hybrid DFT (HSE06) predicts that the (001) facet of Ca2Sn3O8 (calcium tin oxide) in C2/m (O-terminated, with O and 2 Sn beneath, from the bulk band edges) has an ionization potential (IP) of 8.22 eV.
hybrid DFT (HSE06) predicts that a vacancy of Si next to interstitial H in alpha-quartz SiO2 in P3221 (remark: v_Si(-3) may not be converged) has an E_bind ((Va_Si–H_i)²⁻ formed from Va_Si³⁻ + H_i⁺, energy cost of separating the pair) of 5.62 eV.